First-principles data

crystal	case	method	remark	⁷¹Ga quadrupolar coupling constant C_Q [MHz]
reduced-density amorphous InGaZnO<sub>4</sub> (ρ = 5.24 g cm⁻³)	Ga atom (bonded to 4 O; 3.53 Å from the defect) at an O vacancy holding one H (charge +1; as H on metal; the missing O was bonded to 2 In and 2 Zn; nearest metals In at 2.2 Å, Zn at 2.3 Å, Zn at 3.2 Å, In at 3.3 Å and Ga at 3.5 Å)	HSE06 on r²SCAN geometries	such values missed their lab check; a learned potential made the glass; includes a lasting rearrangement of the glass	17.5
Ga<sub>2</sub>O<sub>3</sub> with an amorphous structure	Ga atom (bonded to 5 O; 3.79 Å from the defect) at an O vacancy (charge +2; the missing O was bonded to 3 Ga; nearest metals Ga at 2.2 Å, Ga at 2.4 Å, Ga at 2.7 Å, Ga at 3.4 Å and Ga at 3.5 Å)	LAK on r²SCAN geometries	such values missed their lab check; a learned potential made the glass	18.9